Ti-Ta-Al compound TiTaAl<sub>2</sub> (space group I4/mmm) by revPBE → electronic DOS in a window of about ±0.2 eV centered on the Fermi energy 0.614 states/eV per atom, average Fermi velocity 4.323 10⁵ m/s
B31 NiSi by DFT (r2SCAN) → electronic DOS in a window of about ±0.2 eV centered on the Fermi energy 0.241 states/eV per atom
fluorite-type PtAl<sub>2</sub>, pressure: 1.5 GPa by PBEsol+SOC → electronic DOS in a window of about ±0.2 eV centered on the Fermi energy 0.387 states/eV per atom, average Fermi velocity 9.565 10⁵ m/s
rock-salt CdTe by RPBE → electronic DOS in a window of about ±0.2 eV centered on the Fermi energy 0.438 states/eV per atom, average Fermi velocity 5.195 10⁵ m/s, energy relative to zinc blende 223.1 meV per atom
face-centered cubic Hf by DFT (LDA) → electronic DOS in a window of about ±0.2 eV centered on the Fermi energy 1.341 states/eV per atom, average Fermi velocity 5.208 10⁵ m/s, ħω_p (directional average) 7.110 eV, orientationally averaged ρλ figure of merit 5.503 10⁻¹⁶ Ω m²
Sr-Ga compound SrGa<sub>2</sub> (space group P6/mmm) by DFT (PBEsol) → electronic DOS in a window of about ±0.2 eV centered on the Fermi energy 0.451 states/eV per atom, average Fermi velocity 5.295 10⁵ m/s, ħω_p (directional average) 3.899 eV, ab-plane unscreened plasma frequency 4.329 eV, free-carrier plasma energy in the c direction 2.850 eV, orientationally averaged ρλ figure of merit 19.63 10⁻¹⁶ Ω m²
Be (space group P63/mmc), -1.5% biaxial strain in the (10-10) plane by DFT (PBE) → electronic DOS in a window of about ±0.2 eV centered on the Fermi energy 0.060 states/eV per atom, ħω_p (directional average) 5.744 eV, orientationally averaged ρλ figure of merit 18.94 10⁻¹⁶ Ω m², strain energy 4.034 meV per atom, avg. in-plane stress (+ = tension) -5.333 GPa
HfNb<sub>2</sub>CN<sub>2</sub> (space group P-3m1) by PW91 → electronic DOS in a window of about ±0.2 eV centered on the Fermi energy 0.385 states/eV per atom
MoWC<sub>2</sub> (molybdenum tungsten carbide) (space group R-3m) by optB88-vdW → electronic DOS in a window of about ±0.2 eV centered on the Fermi energy 0.587 states/eV per atom, average Fermi velocity 5.992 10⁵ m/s
La-Cu compound LaCu<sub>2</sub> (space group P6/mmm) by DFT (r2SCAN) → electronic DOS in a window of about ±0.2 eV centered on the Fermi energy 0.585 states/eV per atom, average Fermi velocity 5.695 10⁵ m/s, ħω_p (directional average) 5.228 eV, ab-plane unscreened plasma frequency 5.600 eV, free-carrier plasma energy in the c direction 4.390 eV, orientationally averaged ρλ figure of merit 11.44 10⁻¹⁶ Ω m²
CdPbSnSe<sub>3</sub> (cadmium lead tin selenide) (space group P3m1), in the MgPbSnSe<sub>3</sub> lattice by DFT (LDA) → electronic DOS in a window of about ±0.2 eV centered on the Fermi energy 0.024 states/eV per atom
O3-NaTiO<sub>2</sub> by DFT (PBEsol) → electronic DOS in a window of about ±0.2 eV centered on the Fermi energy 0.479 states/eV per atom, average Fermi velocity 3.237 10⁵ m/s, Hill shear modulus 87.97 GPa, Hill-averaged Young's modulus 216.7 GPa, elastic constant C<sub>11</sub> 291.1 GPa, elastic constant C<sub>12</sub> 76.75 GPa